At the DFT (r2SCAN) level, bcc indium (remark: doubtful: it includes the strain energy of another functional's geometry) shows an energy relative to the R-3m phase of 17.70 meV per atom.
According to DFT (PBE), TaHfO4 (I4_1/a) has an energy relative to the R-3m phase of -20.38 meV per atom.
At the SevenNet-l3i5 (machine-learned potential) level, ordered Si0.5Sn0.5 (P6_3mc) shows an energy relative to the R-3m phase of 5.66 meV per atom.
According to LDA (VWN), ordered Mg0.75Zn0.25O (Pm-3m) (remark: doubtful: it includes the strain energy of another functional's geometry) has an energy relative to the R-3m phase of -5.03 meV per atom.
At the DFT (PBE) level, HfZrO4 (I41/a) shows an energy relative to the R-3m phase of -36.30 meV per atom.
At the DFT (r2SCAN) level, TiS (P63/mmc) (remark: doubtful: it includes the strain energy of another functional's geometry) shows an energy relative to the R-3m phase of -75.54 meV per atom.
According to rigid-ion Morse (force field), h-BN-type magnesium oxide has an energy relative to the R-3m phase of 40.44 meV per atom.
According to MS2, antimony (Sb) (R-3m) (starting from the P21/m structure) (remark: doubtful: it includes the strain energy of another functional's geometry) has an energy relative to the R-3m phase of 23.24 meV per atom.
According to revTPSS, hcp Ag (P63/mmc) (started as hcp) (remark: doubtful: it includes the strain energy of another functional's geometry) has an energy relative to the R-3m phase of 2.68 meV per atom.
According to PET-OMAD-S (machine-learned potential), SnHfSe4 (I4_1/a) has an energy relative to the R-3m phase of -72.55 meV per atom.
At the revPBE level, 6H-germanium carbide (starting from P63mc structure 2) (remark: doubtful: it includes the strain energy of another functional's geometry) shows an energy relative to the R-3m phase of -75.32 meV per atom.
At the MEAM (force field) level, NiPd (Pm-3m) shows an energy relative to the R-3m phase of 229.7 meV per atom.
At the MS2 level, 2H-Si0.5Ge0.5 (remark: doubtful: it includes the strain energy of another functional's geometry) shows an energy relative to the R-3m phase of 31.90 meV per atom.
At the PET-OMat-S (machine-learned potential) level, PtTe (P6_3mc) shows an energy relative to the R-3m phase of 245.0 meV per atom.
At the MACE-MPA-0 (machine-learned potential) level, sodium cobalt oxide (NaCoO2) (Pmmn) (remark: doubtful: it relaxed to a cell whose proportions differ from the given one's by over 8%) shows an energy relative to the R-3m phase of 14.84 meV per atom.
According to DFT (LDA), CdCl2 (P-3m1) has an energy relative to the R-3m phase of 0.57 meV per atom.
According to PET-OMat-S (machine-learned potential), copper iron selenide (CuFeSe2) (R-3m) (starting from the C2/m structure) has an energy relative to the R-3m phase of 0.00 meV per atom.
At the PET-MAD-S 1.6 (machine-learned potential) level, PbC (P-6m2) shows an energy relative to the R-3m phase of 1052 meV per atom.
At the MACE-MPA-0 (machine-learned potential) level, FeNi3 (Fm-3m) shows an energy relative to the R-3m phase of 36.76 meV per atom.
According to DFT (PBE), ordered PbS0.5Se0.5 (P4/mmm) has an energy relative to the R-3m phase of 11.46 meV per atom.
At the DFT (PBEsol) level, ordered Ti0.5Zr0.5O2 (I4_1/a) shows an energy relative to the R-3m phase of -159.8 meV per atom.
According to PBE+D3(BJ), calcium digermanide (CaGe2) (I4/mmm) (remark: doubtful: it includes the strain energy of another functional's geometry) has an energy relative to the R-3m phase of 160.3 meV per atom.
At the DFT (PBE) level, SnHfO4 (P2_1/c) shows an energy relative to the R-3m phase of -111.3 meV per atom.
According to r2SCAN+D3(BJ)-ATM+SOC, InGaN2 (I-42d) (remark: doubtful: it includes the strain energy of another functional's geometry) has an energy relative to the R-3m phase of -337.1 meV per atom.